DFT results

[LAK on r2SCAN geometries] amorphous InGaZnO4 cooled from the melt at 3 K/ps, O atom (bonded to 1 In, 1 Ga and 1 Zn; to 2 In, 1 Ga and 1 Zn without the defect; 3.58 Å from the defect) at interstitial H (charge -1; as a hydroxyl; nearest metals Ga at 2.4 Å, In at 2.6 Å, Ga at 2.7 Å, Ga at 2.9 Å and Zn at 3.1 Å) (remark: such values missed their lab check; a learned potential made the glass; metals trap two of the electrons, and in HSE06 such forms are almost never as stable as charge +1): quadrupole coupling C_Q of ¹⁷O = 4.82 MHz